{"compound": "KLa2Sc2Ru2As2O5", "space_group": "I4/mmm", "method": "r2SCAN", "formation energy per atom [eV atom⁻¹]": -2.62}
{"compound": "Ba2TiNbO6", "space_group": "Fm-3m", "method": "r2SCAN", "formation energy per atom [eV atom⁻¹]": -3.29}
{"compound": "Mo2O3", "space_group": "R-3c, no. 167", "method": "HSE06", "formation energy per atom [eV atom⁻¹]": -1.70}
{"compound": "FeB-type HfB", "expt.": "HfB (phase not stated): formation enthalpy -47 kcal/mol, or -1.02 eV/atom (298 K)", "method": "r2SCAN", "formation energy per atom [eV atom⁻¹]": -0.79}
{"compound": "TlAlGeO4", "space_group": "Pna21", "method": "HSE06", "formation energy per atom [eV atom⁻¹]": -2.04}
{"compound": "double perovskite Lu2CoMnO6", "method": "r2SCAN+U", "formation energy per atom [eV atom⁻¹]": -2.84}
{"compound": "Ti2NbFe2NiAs3", "space_group": "I-4m2, no. 119", "method": "r2SCAN", "formation energy per atom [eV atom⁻¹]": -0.66}
{"compound": "PdGeO4", "space_group": "P2/m, no. 10", "method": "r2SCAN", "formation energy per atom [eV atom⁻¹]": -1.09}
{"compound": "Pd8O4BrCl7", "space_group": "Pmm2, no. 25", "method": "r2SCAN", "formation energy per atom [eV atom⁻¹]": -0.59}
{"compound": "Sc5Ta2B12", "space_group": "R-3m, no. 166", "method": "r2SCAN", "formation energy per atom [eV atom⁻¹]": -0.87}
{"compound": "Zr2TiN4", "space_group": "Pnma, no. 62", "method": "HSE06", "formation energy per atom [eV atom⁻¹]": -1.60}
{"compound": "W7Se6S8", "space_group": "P-62c, no. 190", "method": "r2SCAN+rVV10", "formation energy per atom [eV atom⁻¹]": -0.77}
{"compound": "Hf2MnCo5B2", "space_group": "P4/mbm", "method": "r2SCAN", "formation energy per atom [eV atom⁻¹]": -0.49}
{"compound": "Ni2TiO4", "space_group": "Fd-3m, no. 227", "method": "r2SCAN+U", "formation energy per atom [eV atom⁻¹]": -2.12}
{"compound": "CoNi3Si8", "space_group": "C2/m", "method": "r2SCAN", "formation energy per atom [eV atom⁻¹]": -0.40}
{"compound": "NdTiNbO6", "space_group": "Pna21, no. 33", "method": "r2SCANh", "formation energy per atom [eV atom⁻¹]": -3.41}